Simulation summary

## CaBiO3 [#148]
the learned potential PET-MAD, at its own relaxed structure and not DFT's results
volume, as a learned potential alone relaxes it: 14.96 Å³ per atom
formation energy, as a learned potential alone relaxes it: -1.976 eV per atom
energy above rivals, as a learned potential alone relaxes it: 40 meV per atom

## MgC2O4 [#14]
DFT-HSE06 results
static permittivity: 8

## MgTeCl6 [#162]
r²SCAN+rVV10 with independent particles and G0W0's gap, at 230 nm results
birefringence at 230 nm, if that lies below the direct gap: 0.546
refractive index at 230 nm, if that lies below the direct gap: 2.86

## CdP2 [#98]
r²SCAN+rVV10 results
density: 4.38 g/cm³
energy above competing phases: 10 meV/atom
cohesive energy: 2.97 eV/atom
experiment: CdP2 (tetragonal): density 4.19 g/cm³

## AgMgCl3 [#63]
DFT-r2SCAN results
net moment: 0.0 μB per atom

## rhombohedral PbZrO3 [#160]
DFT-r2SCAN results
largest coupling of a longitudinal thickness vibration: 16.8 %
largest longitudinal piezoelectric strain coefficient: 33.5 pC/N
largest longitudinal piezoelectric stress coefficient: 3.68 C/m²
largest transverse coefficient e31,f of a clamped film: 3.43 C/m²
largest longitudinal piezoelectric voltage coefficient: 68.0 mV m/N
largest harvesting figure e31,f²/ε: 26.8 GPa

## Tc4O11F6 [P-1]
DFT-HSE06 results
calculated band gap: 3.1 eV

## NaZn4AsTe3 [P63mc]
HSE06+D3 results
calculated band gap: 2.1 eV

## AlSCl [P21/c]
r²SCAN+rVV10 results
density: 2.22 g/cm³
energy above competing phases: 13 meV/atom
cohesive energy: 4.22 eV/atom
experiment: AlSCl (orthorhombic): density 1.87 g/cm³

## FeIr5 [P4/mmm]
DFT-r2SCAN results
spin polarisation of the current, negative for the minority spin: 0.0 %
lowest plasma frequency of any direction: 4.32 eV
highest plasma frequency of any direction: 6.64 eV
resistivity times mean free path: 7.3 10⁻¹⁶ Ω m²
resistivity times mean free path, along the best axis: 6.1 10⁻¹⁶ Ω m²
resistivity times mean free path, along the worst axis: 12.0 10⁻¹⁶ Ω m²

## NaCdP [#129]
DFT-HSE06 results
calculated band gap: 0.9 eV

## Ag2SiP2 [I-42d]
DD-RSH-CAM with spin-orbit coupling results
calculated band gap: 0.7 eV